crystal & space group & functional & result \\
\hline
Ba$_{2}$SnTe$_{2}$Se$_{2}$ & P2$_{1}$/m, #11 & r²SCAN+rVV10 & elastic stiffness constant C$_{44}$ 16.4 GPa; elastic stiffness constant C$_{55}$ 20.2 GPa; elastic stiffness constant C$_{66}$ 9.2 GPa; elastic stiffness constant C$_{15}$ -8.3 GPa; elastic stiffness constant C$_{25}$ 1.0 GPa; elastic stiffness constant C$_{35}$ 9.2 GPa \\
Cu$_{2}$At$_{3}$ & Imm2, #44 & r²SCAN+rVV10 & real part of the relative permittivity at 633 nm 2.9; imaginary part of the dielectric function at 633 nm 0.99 \\
Cr$_{3}$TeI$_{6}$Cl & P3m1, #156 & r²SCAN+U+rVV10 & formation energy per atom -0.61 eV per atom \\
Li$_{3}$CaMnN$_{3}$ & R-3, #148 & DFT-r2SCAN & B/G 1.31; longitudinal sound velocity 7.88 km s⁻¹; transverse elastic wave velocity v$_{t}$ 4.85 km s⁻¹; v$_{m}$ 5.35 km s⁻¹; Θ$_{D}$ 720 K; minimum lattice thermal conductivity κ$_{min}$ 2.0 W/(m·K) \\
MgGaVO₄ & P4₁, #76 & r²SCAN+U & mean atoms-in-molecules (AIM) basin volume for Mg 5.3 Å³; mean atoms-in-molecules (AIM) basin volume for Ga 6.9 Å³; mean atoms-in-molecules (AIM) basin volume for V 7.9 Å³; mean atoms-in-molecules (AIM) basin volume for O 13.5 Å³ \\
LiFePuO$_{6}$ & P4$_{2}$nm, #102 & DFT-r2SCAN & atomic volume 11.4 Å³ per atom \\
Sc2Pd2Au & C2/c & DFT-r2SCAN & L* value 74; CIE a* 1; CIELAB b* (+ yellow, − blue) 6; C* (CIELAB color) 6 \\
Sr$_{3}$AlSb$_{3}$ & Cmce, #64 & r²SCAN+rVV10 & c-axis electron effective mass 0.43 m0; m$_{e}$*[010] 0.46 m0; a-axis electron effective mass 0.63 m0 \\